First-principles data

With r2SCAN on PBEsol geometries, we obtain for randomly distributed substitutional W on Mo sites in Mo in Im-3m, no. 229 (25.0 defects per 100 lattice sites) a density of states at the Fermi level of 0.48 states/(eV atom).